First-principles data

When the reaction dmbd* → CH3C(CH)C(CH2)CH3* + H* on Ru(0001) (dmbd: 2,3-dimethylbutadiene) is calculated with harmonic transition-state theory on rev-vdW-DF2 (remark: this method missed its lab check on barriers), the log10 k$_f$(200 °C) in s⁻¹ is 11.9, the log10 k$_f$(300 °C) in s⁻¹ is 12.1, the log10 k$_f$(400 °C) in s⁻¹ is 12.3, the base-10 logarithm of the per-site reverse rate constant in s⁻¹ at 300 °C and unit coverages is 7.4 and the log10 of the reaction probability per incident gas molecule at 300 °C is 0.0.
When the reaction Co(CO)3(NO)* → Co(CO)3* + NO* on Co/Si-terminated CoSi(100) precovered with 6.8 Cl per nm² (periodic surface cell of 1.17 square nanometres) is calculated with r2SCAN+rVV10//rev-vdW-DF2 (remark: the same calculation in rev-vdW-DF2 missed its lab check on clean surfaces' barriers; the surface itself rearranges; the layer rearranges into a higher form than its reference, and a lower one may exist; the slab's lower magnetic state isn't used; the clean surface's value is doubtful), the ΔE$_{TS}$ relative to the clean surface (gas-phase reference for both) is 2.06 eV.
We ran RPBE//rev-vdW-DF2 on the reaction SiH2OCH3* → CH3O* + SiH2* on Si-terminated ZrSi2(021) (axes c < a < b) and found that its activation energy from the adsorbed reactant is 0.78 eV.
When a free-standing (111) film of 3 cation layers cut from polar orthorhombic (Pca21) Hf0.5Zr0.5O2 (polar axis c, Hf and Zr in alternate planes, with 4 × (O replaced by 2 F) on each face per 45 Å² cell) is calculated with r2SCAN+rVV10 (remark: not checked against measurements; includes the effect of the field from its faces' net charge; it may have no barrier to the lower form; only metastable), the slab excess energy over the bulk crystal and isolated HF and H$_2$O at 0 K, divided by the combined area of both faces is -0.819 J m⁻², the formation energy relative to bulk monoclinic P21/c and gas-phase HF and H$_2$O at 0 K is -348.0 meV per cation, the oxygen-to-fluorine substitution energy of the bare film per O replaced by 2 F (reactant HF, byproduct H$_2$O, negative if favorable) is -1.708 eV and the ΔE above the lowest-energy configuration found for the same film is 51 meV per cation.
We ran PBE0-D3(BJ) on r2SCAN+rVV10 geometries on the reaction Si-CH3 + H2 → Si-H + CH4 of one molecule with one Si-CH3 bond in porous low-k organosilicate glass (SiCOH) with two methyl groups per three Si atoms (simulated as Si$_{27}$C$_{18}$O$_{45}$H$_{54}$) (single site chosen for a low-energy transition state: bond length 1.84 Å, Si under attack with 3 O and 1 C neighbors, departing C with 3 H and 1 Si neighbors and angles to the bond of 110°, 111° and 111°) (remark: the glass is a bond-switching model) and found that its calculated gamma-point energy gap of the simulation cell before exposure to the molecule is 7.70 eV, its calculated E$_g$ (supercell, Γ, pre-reaction complex) is 7.77 eV, its calculated transition-state band gap at Γ is 6.13 eV and its calculated Γ-point electronic gap of the cell in the reaction's final state is 7.76 eV.
When the aqueous reaction H3PO4 + Ge(OH)3(NH2) → NH3 + P(O)(OH)2(OGe(OH)3) (undissociated molecules at 1 mol/L in pure water, no explicit solvent) is calculated with DLPNO-CCSD(T)/CBS//B3LYP-D4 plus ωB97M-V/SMD solvation (remark: checked against only a few measurements), the reaction free energy at 25 °C is -15.1 kJ/mol.
We ran detailed balance with unit sticking on r2SCAN+rVV10//rev-vdW-DF2 on the Si$_3$H$_8$ adsorbate on the Ni/Si-terminated NiSi(111) facet (remark: the same calculation in rev-vdW-DF2 missed its lab check on binding energies; some starts fell apart, so it may be short-lived) and found that its log10 of the rate constant for desorption in s⁻¹ at 200 °C is 10.2, its log10 of the rate constant for desorption in s⁻¹ at 300 °C is 11.3 and its log10 of the rate constant for desorption in s⁻¹ at 400 °C is 12.0.
We ran LAK on r2SCAN geometries on an O atom (bonded to 2 In, 1 Ga and 1 Zn; 2.80 Å from the defect) at an O vacancy holding one H (charge +1; as H on metal; the missing O was bonded to 2 In and 2 Ga; nearest metals Ga at 1.8 Å, Ga at 2.0 Å, In at 2.3 Å, In at 2.4 Å and Ga at 3.4 Å) in a-In–Ga–Zn–O with cation ratio In:Ga:Zn = 4:1:1 (remark: such values missed their lab check; a learned potential made the glass) and found that its nuclear quadrupole coupling constant C_Q of ¹⁷O is -1.81 MHz.
When a system of two uncharged Si atoms in free space (zero of energy at infinitely separated atoms, lowest electronic state obtained) is calculated with scalar-relativistic CCSD(T) (remark: not checked against measurements), the interaction potential at an internuclear distance of 0.125 Å is 10031.8 eV, the interaction potential at an internuclear distance of 0.15 Å is 7380.9 eV, the interaction potential at an internuclear distance of 0.2 Å is 4322.3 eV, the interaction potential at an internuclear distance of 0.25 Å is 2715.8 eV, the interaction potential at an internuclear distance of 0.3 Å is 1814.6 eV and the interaction potential at an internuclear distance of 0.35 Å is 1283.7 eV.
When an O atom (neighbours Zn at 1.90 Å (which has 4 O), Zn at 2.01 Å (4 O), In at 2.09 Å (5 O), In at 2.12 Å (6 O); 3.67 Å from the defect) at an O vacancy holding one H (charge +1; as H on metal; the missing O was bonded to 2 Ga and 2 Zn; nearest metals Zn at 1.7 Å, Ga at 1.7 Å, Ga at 2.3 Å, Zn at 2.6 Å and Zn at 3.6 Å) in a-InGaZnO$_4$ is calculated with DFT-r2SCAN (remark: such values missed their lab check; a learned potential made the glass), the nuclear quadrupole coupling constant C_Q of ¹⁷O is 1.07 MHz and the electric-field-gradient (EFG) asymmetry η is 0.80.
We ran r2SCAN-D4//ωB97X-D3(BJ) on electron-impact ionization of SnH$_2$(OH$_2$)(g) with fragmentation (ion: SnH$_2$⁺ as weakly associated fragments, neutral: H$_2$O, outgoing electrons: 2) (remark: not checked against measurements) and found that its E$_{th}$ (thermochemical, 0 K) is 8.36 eV.
When the third intermediate in the aqueous cleavage of the Zr-N bond of Zr(OH)3-NHZr(OH)3 (a cluster model of the oxidised surface of a nitride of Zr) by H2O2 (keeping its O-O bond) (3 further explicit waters, etchant at 1 mol/L, a path on which the metal first binds the new group; at this point: with the bond whole and a new group other than water on the metal) is calculated with B3LYP-D4/C-PCM, the zirconium–nitrogen separation along the bond to the leaving group is 2.386 Å.